First-principles data

Crystal; Case; Theory; Remark; (1-/1+) level's depth below the conduction band minimum [eV]
substitutional fluorine impurity (F_O) in amorphous InGaZnO4 prepared by melt quenching at 3 K/ps; at an O site originally bonded to Ga at 1.89 Å, Ga at 1.89 Å, Ga at 1.92 Å; HISS; "a learned potential made the glass; not checked against measurements; one site in one model; includes a lasting rearrangement of the glass"; -0.36